Simulation summary

* hydroxylated α-cristobalite SiO2(101) (single silanols, 4.9 OH/nm²), loss peak (mostly the O-H stretch of hydrogen-bonded OH bonded to Si; the higher in wavenumber of 2 such) in the infrared difference spectrum (after less before, reacting groups only, field normal to the surface, 20 cm-1 line width) of the step Zr-O-H* + HfCl4 → Zr-O-HfCl3* + HCl (earlier: ZrCl4 binds at O-H and loses Cl as HCl, then H2O replaces the grafted group's Cl with OH, releasing HCl (three times)), 1.6 nm² supercell: r2SCAN+rVV10 (remark: not checked against measurements; the product may have lower forms) per-cell reduction in infrared intensity I_IR, from peak height as a single-line equivalent 350 km/mol